Simulation summary

Q: What does rev-vdW-DF2 give for WMo3Se8 [P-6m2]?
A: The theoretical density is 7.44 g/cm3 and the decomposition energy ΔEd (compound minus competing phases) is 0 meV per atom.

Q: What does r2SCAN give for Pt3 Y4 [#220]?
A: The theoretical density is 9.44 g/cm3, the decomposition energy ΔEd (compound minus competing phases) is 41 meV per atom, the cohesive energy is 5.95 eV per atom and the total density of states (TDOS) at EF is 0.41 per eV per atom.

Task: estimate the r2SCAN result for Sn2 Ta1 [#70].
Answer: theoretical density 10.36 g/cm3, decomposition energy ΔEd (compound minus competing phases) 47 meV per atom, cohesive energy 4.82 eV per atom and total density of states (TDOS) at EF 0.51 per eV per atom

Q: What does BEEF-vdW give for Ge1 Zr2 [#140]?
A: The theoretical density is 6.99 g/cm3, the decomposition energy ΔEd (compound minus competing phases) is -22 meV per atom and the total density of states (TDOS) at EF is 0.50 per eV per atom.